* Ti₃Mo₃C₄Si₂ [P3m1]: PBEsol density 6.343 g/cm³, mean distance to the nearest neighbour 2.192 Å, lattice constant a 3.038 Å, lattice constant c 17.55 Å, mean distance from the Mo site to its first shell of neighbours 2.145 Å
* Tl [P6₃/mmc]: PBE density 10.91 g/cm³; vs experimental value: density 11.85 g/cm³ (α, hexagonal, 293 K)
* ZnO [P4/mmm]: rVV10 density 4.698 g/cm³, mean distance to the nearest neighbour 2.023 Å, lattice constant a 2.860 Å, lattice constant c 3.516 Å, mean distance from the Zn site to its 4 nearest neighbours 2.023 Å; vs experimental value: ZnO (P63mc): density 5.6 g/cm³ (pigment)
* AuScH4 [Cmmm]: PBE+D3(BJ) density 7.401 g/cm³, mean distance to the nearest neighbour 1.727 Å, lattice constant a 4.692 Å, lattice constant b 5.987 Å, lattice constant c 3.929 Å, mean distance from the Sc site to its 2 nearest neighbours 2.014 Å
* zinc-blende InP [F-43m]: PBEsol density 4.778 g/cm³, mean distance to the nearest neighbour 2.544 Å, lattice constant a 5.874 Å, mean distance from the In site to its 4 nearest neighbours 2.544 Å; vs experimental value: density 4.79 g/cm³ (cubic), a = 5.869 Å (cubic)
* WTe2 [R3m]: rev-vdW-DF2 density 9.464 g/cm³, mean distance to the nearest neighbour 2.737 Å, lattice constant a 3.541 Å, lattice constant c 21.29 Å, mean distance from the Te site to its 3 nearest neighbours 2.737 Å; vs experimental value: WTe2 (Pmn21): density 9.43 g/cm³
* MoVN₂ [P6̄m2]: PBE density 7.734 g/cm³, mean distance to the nearest neighbour 2.107 Å, lattice constant a 2.858 Å, lattice constant c 5.310 Å, mean distance from the V site to its 6 nearest neighbours 2.096 Å
* ordered Cd₀.₄Zn₀.₆O [Imm2]: PBE density 5.962 g/cm³, mean distance to the nearest neighbour 2.042 Å, lattice constant a 3.376 Å, lattice constant b 17.00 Å, lattice constant c 4.864 Å, mean distance from the Cd site to its 4 nearest neighbours 2.215 Å